First-principles data

We ran ωB97X-D3(BJ) on gaseous Nb(OH) (name: hydroxoniobium) and found that its Nb–O interatomic distance is 1.908 angstrom. When the first transition state in the aqueous cleavage of the Nb-O bond of NbO(OH)2-ONbO(OH)2 (a cluster model of Nb2O5) by HF2⁻ (3 further explicit waters, etchant at 1 mol/L, a path on which the metal first binds the new group; at this point: Nb-F forms and H transfer) is calculated with B3LYP-D4/C-PCM, the Nb-O bond distance (bond to the leaving group) is 1.959 angstrom, the imag. freq. (abs. value) is 95 1/cm, the Nb-F distance (forming bond) is 3.010 angstrom and the angle between the forming bond and the leaving-group bond is 80 degrees. When the second intermediate state on the reaction path for Nb–O bond rupture by H₃PO₄ in water-solvated NbO(OH)₂-ONbO(OH)₂ (cluster model for Nb₂O₅) (3 further explicit waters, etchant at 1 mol/L, a path on which the metal first binds the new group; at this point: with the bond whole and a new group other than water on the metal) is calculated with B3LYP-D4/C-PCM, the Nb-O bond distance (bond to the leaving group) is 1.966 angstrom. When the first TS of the aqueous NbO(OH)₂-ONbO(OH)₂ + H₃PO₄ reaction (Nb-O bond breaking, cluster model of Nb₂O₅) (3 further explicit waters, etchant at 1 mol/L, a path on which the metal first binds the new group; at this point: Nb-O forms) is calculated with B3LYP-D4/C-PCM, the Nb-O bond distance (bond to the leaving group) is 1.911 angstrom, the imag. freq. (abs. value) is 105 1/cm, the Nb-O distance (forming bond) is 2.693 angstrom and the angle between the forming bond and the leaving-group bond is 75 degrees. When gaseous Nb(OEt)2 (name: diethoxoniobium) is calculated with ωB97X-D3(BJ), the Nb–O distance (center to ligand) is 1.891 angstrom and the angle between two Nb–O bonds is 178 degrees. When gaseous Nb(O)H3⁺ (doublet, rearranged, cation of: trihydridooxoniobium) is calculated with ωB97X-D3(BJ), the Nb–O interatomic distance is 1.639 angstrom and the d_min(Nb–H) is 1.727 angstrom. We ran ωB97X-D3(BJ) on gaseous Nb(OH)4 (name: tetrahydroxoniobium) and found that its Nb–O distance (center to ligand) is 1.912 angstrom, its smallest ∠(O–Nb–O) is 99 degrees and its largest O–Nb–O bond angle is 130 degrees. When the second transition state for Nb–O bond cleavage in NbO(OH)₂-ONbO(OH)₂ (Nb₂O₅ cluster model) by H₃PO₄ in aqueous solution (3 further explicit waters, etchant at 1 mol/L, a path on which the metal first binds the new group; at this point: H transfer) is calculated with B3LYP-D4/C-PCM, the Nb-O bond distance (bond to the leaving group) is 1.947 angstrom and the imag. freq. (abs. value) is 328 1/cm. We ran ωB97X-D3(BJ) on gas-phase ligand exchange between Nb(CH₃O)₅ and Si₂H₆ to form NbH(CH₃O)₄ and CH₃OSiH₂SiH₃ and found that its length of the first reactant's niobium–oxygen bond undergoing reaction is 1.90 angstrom, its Mayer bond order in reactant 1 of the Nb–O bond involved in the reaction is 0.96, its Hirshfeld charge of Nb in the first reactant is 1.00 e, its Si–H interatomic distance for the bond undergoing reaction in the second reactant is 1.49 angstrom, its Mayer bond order of the reacting Si-H bond in the second reactant is 0.95 and its Hirshfeld charge of the reacting Si atom in the second reactant is 0.2 e. When gaseous Nb(OEt)2⁺ (triplet, cation of: diethoxoniobium) is calculated with ωB97X-D3(BJ), the Nb–O distance (center to ligand) is 1.811 angstrom and the angle between two Nb–O bonds is 127 degrees. We ran ωB97X-D3(BJ) on the gas-phase silylation Nb(CH3O)5 + Si2H6 → Nb(CH3O)4(SiH3) + SiH3OCH3 and found that its length of the first reactant's niobium–oxygen bond undergoing reaction is 1.90 angstrom, its Mayer bond order in reactant 1 of the Nb–O bond involved in the reaction is 0.96, its Hirshfeld charge of Nb in the first reactant is 1.00 e, its silicon-silicon internuclear separation in the reacting bond of the second reactant is 2.33 angstrom, its second-reactant Si–Si Mayer bond order for the bond that reacts is 0.95 and its Hirshfeld charge of the reacting Si atom in the second reactant is 0.2 e. We ran ωB97X-D3(BJ) on gas-phase ligand exchange between Nb(CH₃O)₅ and SiH₂Cl₂ to form Nb(CH₃O)₄Cl and SiH₂ClOCH₃ and found that its length of the first reactant's niobium–oxygen bond undergoing reaction is 1.90 angstrom, its Mayer bond order in reactant 1 of the Nb–O bond involved in the reaction is 0.96, its Hirshfeld charge of Nb in the first reactant is 1.00 e, its Si–Cl interatomic distance for the bond undergoing reaction in the second reactant is 2.04 angstrom, its Mayer bond order of the reacting Si-Cl bond in the second reactant is 1.18 and its silicon partial charge in reactant 2 (Hirshfeld scheme) is 0.35 e. When gaseous NbO2⁺ (singlet, cation of: niobium dioxide) is calculated with ωB97X-D3(BJ), the Nb–O distance (center to ligand) is 1.659 angstrom and the angle between two Nb–O bonds is 104 degrees. When the reaction of NbF₅ with H₂O₂ to form Nb(OOH)F₄ and HF in the gas phase is calculated with ωB97X-D3(BJ), the length of the new niobium–oxygen bond in the first reaction product is 1.97 angstrom, the BO_Mayer(Nb–O) of the new bond in product 1 is 1.23, the Hirshfeld charge q(Nb) in the first product is 1.07 e, the H-F bond length in the second product (bond formed by the reaction) is 0.93 angstrom and the BO_Mayer(H–F) of the new bond in product 2 is 0.97. We ran PBE0-D3(BJ) on gaseous NbO(NH2)3 and found that its R(Nb-O), central atom-ligand is 1.689 angstrom, its R(Nb-N), central atom-ligand is 1.987 angstrom, its q_IAO of the central Nb is 1.59 e and its q(Nb) of the central atom from Bader analysis is 2.57 e. We ran ωB97X-D3(BJ) on a ligand-exchange intermediate for Nb(CH₃O)₅(g) + BH₃(g) → NbH(CH₃O)₄(g) + BH₂OCH₃(g) (singlet spin state, old bonds retained alongside the new) and found that its distance between the Nb and O atoms whose bond is broken in the reaction is 2.12 angstrom, its Nb-O Mayer bond order (bond broken by the reaction) is 0.41, its distance between the B and H atoms whose bond is broken in the reaction is 1.28 angstrom, its B-H Mayer bond order (bond broken by the reaction) is 0.65, its r_Nb–H (bond formed during the reaction) is 2.05 angstrom and its Mayer bond order (MBO) of the Nb–H bond created during the reaction is 0.33.